Calculated properties

1. Mn2FeGaC (space group P4/mmm), neutral vacant iron site (Va_Fe), 30-atom cell: DFT (PBEsol) density of states within about 0.4 eV of the Fermi level 0.827 states/eV per atom, spin polarisation near the Fermi level -30.49 %, net spin moment of the cell 21.15 μB, largest spin moment on one atom 1.459 μB
2. Ga2PAs (space group P21/m), (010) surface, 17.6 Å film: MS-B86bl ionization energy 4.8 eV